Calculated properties

Calculations on the Ni2Ge3O8(100) surface (space group C2/m) (4.7 Å thick film) with hybrid DFT (HSE06) yield a calculated band gap Eg of 4.36 eV. With hybrid DFT (HSE06), we obtain for KLi2ScSb2 (space group C2/m) a calculated band gap Eg of 0.82 eV.